DFT results

At the PET-OMat-S (machine-learned potential) level, ordered Sr0.5Ca1.5ZnNAs (Pm) shows an energy of formation of -0.88 eV/atom.
In experiments on AgGaS2 (I-42d), the formation enthalpy is -302.8 kJ/mol (298 K, EMF). At the PBEsol+D3(BJ) level, tetragonal silver gallium disulfide (remark: doubtful: it includes the strain energy of another functional's geometry) shows an energy of formation of -0.55 eV/atom.
At the MACE-MPA-0 (machine-learned potential) level, LiSb3O8 (P21/c) shows an energy of formation of -1.65 eV/atom.
According to PET-OMat-S (machine-learned potential), Pd4NiIr (Amm2) has an energy of formation of 0.11 eV/atom.